The (10-10) surface of Ti3MoRh2 [P-3m1] (3.8 Å film) was studied in r2SCAN, where its surface energy equals 2.61 J/m².
Within PBEsol, the (110) surface of V2NbTa2C5 [I4/mmm] (4.3 Å film) is found to have a surface energy of 1.78 J/m².
Within HSE06, the (101) surface of BaCo2B2 [I4/mmm, #139] (13.7 Å film) (remark: doubtful: it includes the strain energy of another functional's geometry) is found to have a surface energy of 1.71 J/m².
The (010) surface of SrPtZn [Pnma, #62] (4.4 Å film) was studied in SevenNet-l3i5 (machine-learned potential), where its surface energy equals 0.43 J/m².
The (10-10) surface of BaAg2Al [P63/mmc] (7.9 Å film) was studied in MACE-MPA-0 (machine-learned potential), where its surface energy equals 0.72 J/m².
Within r2SCAN, the (11-20) surface of YHfP2 [R-3m, #166] (3.8 Å film) is found to have a surface energy of 1.42 J/m².
Within PBEsol, the (001) surface of PdIn4 [P4/nbm, #125] (11.6 Å film) is found to have a surface energy of 0.52 J/m².
Within PET-OMat-S (machine-learned potential), the (100) surface of CdZn2SeTe2 [I-4m2] (6.4 Å film) is found to have a surface energy of 0.24 J/m².